1. 6-atom Cu cluster adsorbed on Si(111) whose top Si atoms each carry one CH3, lowest form found, unreacted with the surface: rev-vdW-DF2 (remark: the same calculation in r2SCAN+rVV10 missed its lab check) energy per atom relative to the bulk metal 1.62 eV, per-atom atomization energy of the supported cluster, to free atoms and the bare surface 1.97 eV, E_4 + E_2 − EN (adsorbed clusters, N the total number of atoms) 2.18 eV, E_3 + E_3 − EN (adsorbed clusters, N the total number of atoms) 3.20 eV
2. a 2-atom Rh cluster on α-cristobalite SiO2(101) with 4.9 F per nm², lowest form found, unreacted with the surface: r2SCAN+rVV10 (remark: this method missed its lab check; rests on an intact structure that is metastable against reacting with the surface; the flat form isn't level) energy per atom relative to the bulk metal 4.27 eV, per-atom atomization energy of the supported cluster, to free atoms and the bare surface 1.52 eV
3. a 3-atom Pd cluster on bare TiN(100), lowest form found, unreacted with the surface: r2SCAN+rVV10 (remark: this method missed its lab check; this method wrongly makes the bulk metal magnetic) energy per atom relative to the bulk metal 1.12 eV